Formula  Symmetry  Theory  Bulk modulus [GPa]
Sc<sub>3</sub>RbS<sub>4</sub>  P6<sub>3</sub>/mmc, #194  r2SCAN+rVV10  74
ordered Hg<sub>0.5</sub>Zn<sub>0.5</sub>Te  P-4m2, #115  r2SCAN+rVV10  48
Sn<sub>2</sub>Y  Cmcm, #63  PBEsol  66
GaPd<sub>2</sub>Ba  Pmmn, #59  r2SCAN+rVV10  60
Y<sub>4</sub>As<sub>2</sub>O  I4/mmm, #139  r2SCAN+rVV10  92
Al<sub>4</sub>Ru<sub>3</sub>Li  Pmmm, #47  LDA  176
CuFeTa<sub>4</sub>  P4/mcc, #124  r²SCAN  212
In<sub>9</sub>Co<sub>4</sub>Sc<sub>11</sub>  Cmmm, #65  r2SCAN+rVV10  84